Computed values

formula, case, method, remark, reaction energy (each species adsorbed separately) [eV]
reaction RhCp(CO)2* → RhCp(CO)* + CO* on Rh(111), -, r²SCAN+rVV10//rev-vdW-DF2, this method puts whole depositions too far uphill; the slab's lower magnetic state isn't used, -0.75
dissociation of adsorbed CH3OH into adsorbed CH3O and H on Mo(110) with 2.3 preadsorbed Cp ligands per nm², 1.75 nm² of surface per periodic cell, optB88-vdW//rev-vdW-DF2, not checked against measurements, -1.52
reaction Si2H6* → 2 SiH3* on Si-terminated C54-TiSi2(111) precovered with 3.7 N(CH3)2 per nm², 1.36 nm² of surface per periodic cell, r²SCAN+rVV10//rev-vdW-DF2, not checked against measurements; an adsorbed state may be short-lived; it may split as it lands, -0.14
reaction Si2* → 2 Si* on Al-terminated θ-CuAl2(001), -, RPBE//rev-vdW-DF2, not checked against measurements, -0.64
Al(N(CH3)2)F2* → Al(N(CH3)2)F* + F* on the Al-terminated RuAl(100) surface, -, RPBE//rev-vdW-DF2, this method puts whole depositions too far uphill, 0.66
"surface reaction SiHN(CH3)2_ads → N(CH3)2_ads + SiH_ads on Mo3Si(110), Si termination", -, rev-vdW-DF2, not checked against measurements, 0.16
reaction Mo((CH3)3CNH)(NH2)* → Mo((CH3)3CNH)(NH)* + H* on Mo/N-terminated β-Mo2N(001), -, r²SCAN+rVV10//rev-vdW-DF2, this method puts whole depositions too far uphill; the program warned about an electronic state, -0.06
the reaction NH2NH* → NH2* + NH* on N/Ti-terminated TiN(100), -, r²SCAN+rVV10//rev-vdW-DF2, not checked against measurements, -0.89